First-principles data

DFT-r2SCAN gives Mn2Pt (space group Pnma, No. 62) a heat of formation of -0.55 eV atom⁻¹.

DFT-r2SCAN predicts that V4WO13 (space group Pmm2, No. 25) (no spin) has an atomic volume of 12.9 Å3/atom.